Relaxed structures from a DFT study of the recoil ejection of Cl from the surface of initially bare amorphous HfO2, then modified (added HCl: 0.8 per nm²)

They can include metastable forms, forms that only their symmetry keeps from distorting, and reference structures, such as a clean host or a free molecule. Many lattices were held, and may come from another functional. Learned potentials proposed many of the starting structures, and made any amorphous part.

A slab (1 Cl, 7 H, 28 Hf and 59 O atoms), relaxed in r2SCAN with the first 49 atoms held:
95
Lattice="11.0452 0 0 -0.3012 10.8186 0 0 0 25.7" pbc="T T F"
H 3.936 6.808 2
O 4.147 7.473 2.655
H 0.503 1.544 3.021
H 2.618 3.776 3.005
O 1.034 0.885 3.479
O 1.971 3.436 3.627
H 6.892 8.544 3.691
O 1.544 9.102 3.869
O 9.528 8.735 4.066
Hf 3.057 7.979 4.209
H 4.377 10.627 4.22
O 2.018 6.307 4.3
O 4.565 9.685 4.311
O 6.901 8.257 4.61
Hf -0.088 9.996 4.559
O 10.165 4.413 4.75
Hf 2.333 1.742 4.914
O 4.261 1.958 4.916
Hf 1.026 4.792 4.981
H 6.879 6.044 4.958
O 9.872 0.572 5.287
O 6.962 5.309 5.578
O 7.571 2.533 5.751
Hf 8.725 8.243 5.782
O 1.72 0.124 5.932
Hf 5.617 9.168 6.042
O 1.548 3.061 6.129
Hf 8.717 4.309 6.109
O 3.958 7.954 6.117
Hf 5.618 2.347 6.356
O 9.403 6.454 6.389
O 10.53 9.066 6.431
O 5.564 0.263 6.567
Hf 8.797 1.012 6.78
O 7.66 9.826 6.836
O 0.983 5.385 6.872
O 5.046 4.194 6.951
O 6.887 7.56 6.973
O 9.74 2.813 7.216
Hf 6.206 5.764 7.69
O 1.466 8.172 7.661
Hf 0.733 10.249 7.7
Hf -0.152 6.857 7.828
Hf 0.517 3.438 7.92
O 7.726 4.499 7.956
O 4.279 2.079 8.061
O 6.846 1.814 8.203
Hf 3.387 7.977 8.179
O 5.192 9.052 8.168
O 9.936 0.193 8.284
O 4.176 6.144 8.314
O 0.978 1.489 8.367
Hf 5.141 0.29 8.636
O 10.331 5.058 8.616
O 2.809 10.182 8.552
Hf 4.015 3.96 8.747
Hf 7.39 8.714 8.742
O 9.423 8.085 8.835
O 2.045 4.061 9.128
O 6.789 6.888 9.404
Hf 7.466 3.133 9.618
O 5.77 4.433 9.62
O 6.676 10.434 9.571
O 0.471 9.936 9.718
Hf 10.748 1.049 10.014
O 0.485 6.843 9.952
O -0.059 3.128 10.177
O 3.049 8.121 10.25
O 8.742 1.655 10.39
O 4.448 0.23 10.52
O 3.828 2.86 10.572
Hf 10.398 5.156 10.601
O 8.409 4.717 10.682
Hf 10.284 8.554 10.792
Hf 2.285 10.084 10.752
O 7.931 8.66 10.938
Hf 1.934 3.276 10.996
O 1.545 1.253 11.105
O 6.313 2.571 11.2
O 3.423 5.271 11.161
Hf 7.591 6.537 11.19
Hf 7.675 10.759 11.248
O 9.694 10.445 11.406
Hf 2.095 6.792 11.468
O 9.585 6.787 11.649
Hf 5.068 4.269 11.742
O 0.962 4.938 11.808
O 1.028 8.645 11.804
Hf 5.002 1.254 12.166
O 6.266 5.756 12.325
O 6.647 0.262 12.623
O 3.145 10.64 12.663
O 4.485 2.942 13.089
H 2.726 10.364 13.487
Cl 2.942 7.098 13.676
